DFT results

1. Ru$_{2}$Si(001) (Pnma) deposited on YOF(0001) (R$\bar{3}$m): r²SCAN+rVV10 with HSE06 band edges (remark: this method failed a lab check: a barrier's change between two metals on one substrate) E$_{c}$ − E$_{F}$ at the interface 3.17 eV, E$_{F}$ − E$_{v}$ at the interface 3.48 eV
2. SrAuIn$_{4}$ in Cmcm, #63: r2SCAN meta-GGA net magnetic moment μ 0.00 μB per atom
3. BN(0001) (P6$_{3}$/mmc) covered by Si$_{3}$N$_{4}$(0001) (P6$_{3}$/m), coincidence cell 2: r²SCAN+rVV10 work per unit area to separate the interface into two free surfaces 0.308 J m⁻², smallest cross-interface atomic separation 1.62 Å, interfacial dipole energy 0.467 eV
4. Si$_{3}$N$_{4}$(10$\bar{1}$0) (P6$_{3}$/m)/SnSe(010) (Cmcm) heterojunction: r²SCAN+rVV10 with HSE06 band edges valence band lineup (Si$_{3}$N$_{4}$ measured from SnSe) -1.41 eV, conduction band lineup (Si$_{3}$N$_{4}$ measured from SnSe) 3.89 eV
5. Cs$_{2}$PtC$_{2}$(10$\bar{1}$0) (P$\bar{3}$m1) covered by Cu(111) (Fm$\bar{3}$m), coincidence cell 2: r²SCAN+rVV10 smallest cross-interface atomic separation 3.46 Å, interfacial dipole energy 3.23 eV
6. Pnnm PtO2(010) on Fm-3m Mg2Si(110): r²SCAN+rVV10 with HSE06 band edges valence band lineup (PtO$_{2}$ measured from Mg$_{2}$Si) -0.977 eV, conduction band lineup (PtO$_{2}$ measured from Mg$_{2}$Si) 0.598 eV
7. SrSe(100) (Fm$\bar{3}$m) covered by CaB$_{2}$O$_{4}$(101) (Pbcn): r²SCAN+rVV10 work per unit area to separate the interface into two free surfaces 0.586 J m⁻², smallest cross-interface atomic separation 2.57 Å, interfacial dipole energy -0.102 eV
8. LaAsTe(001) (Pnma)/Si(100) (Fd$\bar{3}$m) heterojunction: r²SCAN+rVV10 with HSE06 band edges valence band lineup (LaAsTe measured from Si) 0.0578 eV, conduction band lineup (LaAsTe measured from Si) -0.603 eV